Computed values

formula; case; theory; remark; result
BCl3 adsorbed on bare Ge(111), with adatoms and rest atoms (2×2); coverage 0.60 per nm², intact; rev-vdW-DF2//r2SCAN+rVV10; "the same calculation in r2SCAN+rVV10 missed its lab check; at best metastable, as a reacted form is lower in r2SCAN+rVV10"; E_ads (negative for stable adsorption) -0.86 eV
GaMe3 adsorbed on β-Si3N4(10-10) with 4.5 NH2 and 4.5 NH per nm²; molecularly adsorbed at 0.76 per nm²; ωB97M-V//r2SCAN+rVV10; not checked against measurements; E_ads (negative for stable adsorption) -1.23 eV
N2 adsorbed on Mo(110) precovered with 8.9 Cl per nm²; 1.12 nm² cell; rev-vdW-DF2; this method missed its lab check on clean surfaces; adsorption energy (negative values indicate binding) -0.11 eV
CH₂F₂ precursor or reactant on an unpassivated monoclinic HfO₂(1̄11) surface; molecularly adsorbed at 0.76 per nm²; RPBE-D3//r2SCAN+rVV10; not checked against measurements; E_ads (negative for stable adsorption) -0.45 eV
ZrCl₄ on the fluorinated α-Al₂O₃ (0001) face with 5.1 on-top F and 5.1 bridging F per square nanometre; molecularly adsorbed at 0.73 per nm²; r2SCAN+rVV10; not checked against measurements; E_ads (negative for stable adsorption) -1.16 eV
CH₄ on a hydroxylated MgO(111) slab, bridging OH density 13.1 nm⁻²; molecularly adsorbed at 1.09 per nm²; ωB97M-V//r2SCAN+rVV10; not checked against measurements; E_ads (negative for stable adsorption) -0.14 eV
TiF₄ on the Al-terminated (110) surface of γ-TiAl bearing 17.5 F atoms per nm²; A = 1.37 nm²; rev-vdW-DF2; "this method missed its lab check on clean surfaces; the surface itself rearranges; the layer rearranges into a lower form than its reference; an adsorbed state may be short-lived; the layer has a lower arrangement that the search missed; the search may have missed a lower arrangement of the layer; may include a further rebuilding of the surface"; adsorption energy (negative values indicate binding) -0.30 eV
ZrCl₄ on a fluorinated bixbyite Y₂O₃(111) slab with 9.3 surface F per nm²; molecularly adsorbed at 0.52 per nm²; HSE06-D3//r2SCAN+rVV10; "not checked against measurements; one of several forms of this termination"; E_ads (negative for stable adsorption) -2.91 eV
Ru(CH3)Cp(CO)2 adsorbed on Ru(0001) precovered with 1.9 (Cp) per nm²; A = 1.59 nm²; r2SCAN+rVV10//rev-vdW-DF2; the same calculation in rev-vdW-DF2 missed its lab check on clean surfaces; adsorption energy (negative values indicate binding) -3.37 eV
Ru(acac)2(CO)2 adsorbed on Al-terminated RuAl(100) precovered with 11.2 H per nm²; 1.61 nm² cell, acac: acetylacetonate; r2SCAN+rVV10//rev-vdW-DF2; the same calculation in rev-vdW-DF2 missed its lab check on clean surfaces; "adsorption energy (negative values indicate binding) -5.49 eV; ΔE_ads relative to the clean surface (positive = weaker adsorption) -1.03 eV"
Ti(OiPr)4 adsorbed on bare rutile TiO2(110); molecularly adsorbed at 0.65 per nm²; rev-vdW-DF2//r2SCAN+rVV10; "not checked against measurements; depends on the slab's thickness; at best metastable, as a reacted form is lower in r2SCAN+rVV10"; E_ads (negative for stable adsorption) -2.17 eV
SiH4 adsorbed on Si-terminated tetragonal MoSi2(112) precovered with 8.1 Cl per nm²; 1.24 nm² cell; optB88-vdW//rev-vdW-DF2; "the same calculation in rev-vdW-DF2 missed its lab check on clean surfaces; the surface itself rearranges; the layer has a lower arrangement that the search missed; may include a further rebuilding of the surface"; "adsorption energy (negative values indicate binding) -0.33 eV; ΔE_ads relative to the clean surface (positive = weaker adsorption) -0.06 eV"
TiI₄ on the CH₃-modified Al₃Ti(110) slab (aluminum termination, initial CH₃ surface density 7.1 per nm²); A = 1.4 nm²; optB88-vdW//rev-vdW-DF2; "the same calculation in rev-vdW-DF2 missed its lab check on clean surfaces; the layer has a lower arrangement that the search missed; the search may have missed a lower arrangement of the layer; the layer is metastable"; adsorption energy (negative values indicate binding) -0.62 eV
Co(Me-amd)2 adsorbed on Co/Si-terminated CoSi(100) precovered with 3.8 I per nm²; 1.56 nm² cell, Me-amd: N,N'-dimethylacetamidinate; RPBE//rev-vdW-DF2; "the same calculation in rev-vdW-DF2 missed its lab check on clean surfaces; the search may have missed a lower arrangement of the layer"; "adsorption energy (negative values indicate binding) -1.29 eV; ΔE_ads relative to the clean surface (positive = weaker adsorption) 1.14 eV"
F adatom on Rh(111) precovered with 11.9 Zn atoms per nm²; A = 1.01 nm²; r2SCAN+rVV10//rev-vdW-DF2; "the same calculation in rev-vdW-DF2 missed its lab check on clean surfaces; the surface itself rearranges; the layer rearranges into a higher form than its reference, and a lower one may exist; the slab's lower magnetic state isn't used"; "adsorption energy (negative values indicate binding) -4.47 eV; ΔE_ads relative to the clean surface (positive = weaker adsorption) -0.72 eV"
SiH₄ adsorbate on Si-terminated NiSi₂(111) bearing 15.6 Ni atoms nm⁻²; A = 1.15 nm²; rev-vdW-DF2; this method missed its lab check on clean surfaces; adsorption energy (negative values indicate binding) -1.58 eV
Al(C2H5)2(dmap) adsorbed on Al-terminated Ni2Al3(10-11); dmap: 1-dimethylamino-2-propoxide; RPBE//rev-vdW-DF2; the same calculation in rev-vdW-DF2 missed its lab check; "adsorption energy (negative values indicate binding) -0.29 eV; E_form (ref. Al(s), CH₄(g), H₂O(g), NH₃(g), H₂(g)) 7.48 eV"
iPrOH adsorbed on bare GaAs(110); molecularly adsorbed at 0.74 per nm²; r2SCAN+rVV10; this method missed its lab check; E_ads (negative for stable adsorption) -1.15 eV
SiMe3(NMe2) adsorbed on bare tetragonal SrTiO3(001), SrO-ended; coverage 0.83 per nm², intact; RPBE-D3//r2SCAN+rVV10; "not checked against measurements; the real surface's reconstruction is left out"; E_ads (negative for stable adsorption) -1.08 eV
ZnEt2 adsorbed on bare diamond(100), with symmetric dimers (2×1); molecularly adsorbed at 0.99 per nm²; r2SCAN+rVV10; "this method missed its lab check; a lower magnetic state wasn't used; at best metastable, as a reacted form is lower in r2SCAN+rVV10"; E_ads (negative for stable adsorption) -1.32 eV
Si2Cl6 adsorbed on Ni-terminated δ-Ni2Si(100) (axes b < a < c) precovered with 13.4 Si per nm²; 1.05 nm² cell; rev-vdW-DF2; this method missed its lab check on clean surfaces; adsorption energy (negative values indicate binding) -0.60 eV
SiCl₄ on the PF₃-modified CoSi₂(111) slab (silicon termination, initial PF₃ surface density 1.8 per nm²); A = 1.12 nm²; optB88-vdW//rev-vdW-DF2; the same calculation in rev-vdW-DF2 missed its lab check on clean surfaces; "adsorption energy (negative values indicate binding) -0.64 eV; ΔE_ads relative to the clean surface (positive = weaker adsorption) -0.13 eV"
adsorbed H₂O₂ on Ir(111) with preadsorbed CH₂CHCH₂ at 2.9 per nm²; A = 1.03 nm²; optB88-vdW//rev-vdW-DF2; the same calculation in rev-vdW-DF2 missed its lab check on clean surfaces; adsorption energy (negative values indicate binding) -0.63 eV
Sn(NMe2)4 adsorbed on hydroxylated wurtzite ZnO(10-10), with 3.0 terminal OH, 3.0 bridging OH and 3.0 H2O per nm²; molecularly adsorbed at 0.75 per nm²; r2SCAN+rVV10; "not checked against measurements; at best metastable, as a reacted form is lower in r2SCAN+rVV10"; E_ads (negative for stable adsorption) -1.24 eV